DFT results

When La₃Sc (Pm3̄m) is calculated with r2SCAN+rVV10, the ΔH_f is 0.05 eV per atom. When Dy₅Si₂BO₁₃ (P2₁/m) is calculated with r²SCAN, the ΔH_f is -3.61 eV per atom. When AuRuTe₄ (P2/m) (spin-restricted) is calculated with r²SCAN, the ΔH_f is -0.18 eV per atom. We ran r²SCAN on W₂Al (I4/mcm) (spin-restricted) and found that its ΔH_f is 0.18 eV per atom. We ran r²SCAN on CaRh₂Sn (Fm3̄m) and found that its ΔH_f is -0.58 eV per atom. We ran r²SCAN on VPd3 (Pm-3m) and found that its ΔH_f is -0.27 eV per atom. We ran r2SCAN+rVV10 on Ti₇Bi (Cmmm) (spin-restricted) and found that its ΔH_f is 0.00 eV per atom. When Ni₄GeSi₃ (P2₁/m) is calculated with revTPSS, the ΔH_f is -0.52 eV per atom. We ran vdW-DF3-opt2 on CsRhP (P4/nmm) and found that its ΔH_f is -0.65 eV per atom. When Fe2CoGa (F-43m) is calculated with r²SCAN, the ΔH_f is -0.12 eV per atom. We ran r²SCAN on ZrWTc₂ (Fm3̄m) and found that its ΔH_f is -0.31 eV per atom. When BaYPd₈B₂ (P6/mmm) is calculated with r²SCAN, the ΔH_f is -0.58 eV per atom.